r²SCAN predicts that double perovskite Ba2ScNbO6 (space group Fm-3m) has a rigidity modulus of 101 GPa and a Young's modulus of elasticity of 250 GPa.